Calculated properties

- HgB4O7 (Pmn21): r2SCAN elastic constant (C11) 295 GPa, elastic constant (C12) 53.6 GPa, elastic constant (C13) 50.2 GPa, elastic constant (C22) 315 GPa, elastic constant (C23) 53.5 GPa, elastic constant (C33) 374 GPa
- Na₂TlCu₂Cl₆ (P-1): r2SCAN+rVV10 formation energy -1.27 eV per atom
- Ti8PtAu3 (P4/mmm): r2SCAN plasma frequency 3.53 eV, rms Fermi velocity 4.29 ×10⁵ m/s, resistivity times mean free path 18.0 ×10⁻¹⁶ Ω m², lowest plasma frequency 2.07 eV, highest plasma frequency 4.07 eV, resistivity times mean free path along best axis 13.8 ×10⁻¹⁶ Ω m²
- C₈H₈N₂ (P2₁2₁2₁): r2SCAN+rVV10 nearest neighbours (H–N) 1.03 Å, nearest neighbours (C–H) 1.08 Å, nearest neighbours (C–N) 1.32 Å, nearest neighbours (C–C) 1.38 Å